First-principles data

Mg2Cd3HgS6 (P3m1) | PET-OMat-S (machine-learned potential) | volume: 25.2 Å³/atom
Pb2MgS2Se (I4/mmm) | DFT-PBEsol (remark: doubtful) | mean electron mass: 0.24 m_e
VIr2Rh (P4/mmm) | DFT-HSE06 | density of states within about 0.4 eV of the Fermi level: 0.372 states/eV per atom | highest zone-centre vibration of the computed cell: 273.0 cm⁻¹ | energy of mixing from VIr3 and VRh3 in the Pm-3m structure: -7.650 meV/atom
pseudocubic Si3P4 (P-43m) | DFT-PBEsol | bulk modulus: 74 GPa